KI (Cmcm), lattice parameters set to TlI values by r2SCAN+rVV10 → computed smallest direct gap 4.394 eV [lab value: unstrained KI (B1 (NaCl-type), Fm-3m): band gap 6.2 eV]